DFT results

zinc-blende Ge0.5Si0.5, Pt_Si | r2SCAN with HSE06 band edges | no-phonon line energy for electron trapping by the defect in charge state +1 0.79 eV
MgAl2O4 spinel (Fd-3m), As on O's site | DFT-HSE06 (remark: not checked against measurements) | zero-phonon transition energy for hole capture by the q = -1 defect 4.24 eV | lattice relaxation energy for hole capture by the -1 charge state 1.17 eV | mean phonon energy ħω for hole capture at q = -1 75 meV | lower bound on the HR factor for hole capture at charge -1 15.6 | ΔE_b (classical, nonradiative hole capture, q = -1) 2.00 eV | E_em (radiative h⁺ capture, initial charge -1) 3.06 eV
rutile titanium dioxide (No. 136), Cr_Ti | DD-RSH-CAM (remark: this method missed its lab check on levels) | no-phonon line energy for electron trapping by the defect in charge state 0 3.35 eV | E_rel (e⁻ capture at q = 0) 1.02 eV | mean phonon energy E_ph for capture of an electron by the 0 charge state 87 meV | lower-bound Huang-Rhys factor for capture of an electron by the defect with charge 0 11.7 | classical barrier for nonradiative electron capture in the 0 charge state 1.34 eV | free-to-bound emission peak (radiative electron capture, initial q = 0) 2.33 eV
ferroelectric orthorhombic zirconia, W_Zr | DD-RSH-CAM | zero-phonon transition energy for hole capture by the q = +1 defect 3.67 eV | lattice relaxation energy for hole capture by the +1 charge state 1.13 eV | mean phonon energy ħω for hole capture at q = +1 76 meV | lower bound on the HR factor for hole capture at charge +1 14.9 | ΔE_b (classical, nonradiative hole capture, q = +1) 1.42 eV | E_em (radiative h⁺ capture, initial charge +1) 2.54 eV
trigonal lithium niobate, W_i | r2SCAN with HSE06 band edges (remark: a lower state may be missing; an unsure finite-size correction; the guest may have taken a host atom's site) | zero-phonon transition energy for hole capture by the q = +5 defect 3.23 eV | lattice relaxation energy for hole capture by the +5 charge state 1.10 eV | mean phonon energy ħω for hole capture at q = +5 80 meV | lower bound on the HR factor for hole capture at charge +5 13.8 | ΔE_b (classical, nonradiative hole capture, q = +5) 1.03 eV | PL band width W(300 K) for hole capture by the +5 state 0.73 eV
ordered In0.125Al0.875N (No. 8), Mn_Al, ordered alloy, Wyckoff position 4b, coordinated by 4 N at an average distance of 1.90 Å | DFT-HSE06 (remark: this method missed its lab check on levels) | no-phonon line energy for electron trapping by the defect in charge state 0 2.35 eV | E_rel (e⁻ capture at q = 0) 0.82 eV | mean phonon energy E_ph for capture of an electron by the 0 charge state 84 meV | lower-bound Huang-Rhys factor for capture of an electron by the defect with charge 0 9.7 | classical barrier for nonradiative electron capture in the 0 charge state 0.72 eV | free-to-bound emission peak (radiative electron capture, initial q = 0) 1.54 eV
cubic aluminum arsenide, Ir_Al | r2SCAN with HSE06 band edges + a polaron self-interaction correction | no-phonon line energy for electron trapping by the defect in charge state +1 1.23 eV | E_rel (e⁻ capture at q = +1) 0.23 eV | mean phonon energy E_ph for capture of an electron by the +1 charge state 29 meV | lower-bound Huang-Rhys factor for capture of an electron by the defect with charge +1 7.9 | classical barrier for nonradiative electron capture in the +1 charge state 1.08 eV | PL FWHM (300 K, electron capture, initial charge +1) 0.27 eV
BN (F-43m), interstitial O | DFT-HSE06 (remark: a lower state may be missing; this method missed its lab check on levels) | no-phonon line energy for electron trapping by the defect in charge state +1 4.41 eV | E_rel (e⁻ capture at q = +1) 0.61 eV | mean phonon energy E_ph for capture of an electron by the +1 charge state 154 meV | lower-bound Huang-Rhys factor for capture of an electron by the defect with charge +1 4.0 | classical barrier for nonradiative electron capture in the +1 charge state 5.92 eV | free-to-bound emission peak (radiative electron capture, initial q = +1) 3.80 eV
ZnInGaO4 (indium gallium zinc oxide) (No. 160), Re_Ga | DFT-HSE06 | no-phonon line energy for electron trapping by the defect in charge state +3 1.97 eV | E_rel (e⁻ capture at q = +3) 0.92 eV | mean phonon energy E_ph for capture of an electron by the +3 charge state 88 meV | lower-bound Huang-Rhys factor for capture of an electron by the defect with charge +3 10.5 | classical barrier for nonradiative electron capture in the +3 charge state 0.30 eV | free-to-bound emission peak (radiative electron capture, initial q = +3) 1.04 eV
ordered Ga0.125Al0.875N (No. 8), C_Ga, ordered alloy | r2SCAN with HSE06 band edges (remark: a charge may not be stable; this method missed its lab check on levels) | zero-phonon transition energy for hole capture by the q = 0 defect 3.79 eV | lattice relaxation energy for hole capture by the 0 charge state 1.37 eV | mean phonon energy ħω for hole capture at q = 0 72 meV | lower bound on the HR factor for hole capture at charge 0 19.2 | ΔE_b (classical, nonradiative hole capture, q = 0) 1.06 eV | PL band width W(300 K) for hole capture by the 0 state 0.79 eV
Cu2O (Pn-3m), Fe on Cu's site | r2SCAN with HSE06 band edges (remark: this method missed its lab check on levels) | zero-phonon transition energy for hole capture by the q = 0 defect 1.07 eV | lattice relaxation energy for hole capture by the 0 charge state 0.07 eV | PL band width W(300 K) for hole capture by the 0 state 0.14 eV
alpha-silicon nitride, Fe_Si, 6c site, 4-fold coordinated by nitrogen, average site–N distance 1.74 Å | DD-RSH-CAM (remark: this method missed its lab check on levels) | zero-phonon transition energy for hole capture by the q = -2 defect 4.96 eV | lattice relaxation energy for hole capture by the -2 charge state 0.73 eV | mean phonon energy ħω for hole capture at q = -2 109 meV | lower bound on the HR factor for hole capture at charge -2 6.7 | ΔE_b (classical, nonradiative hole capture, q = -2) 6.15 eV | E_em (radiative h⁺ capture, initial charge -2) 4.23 eV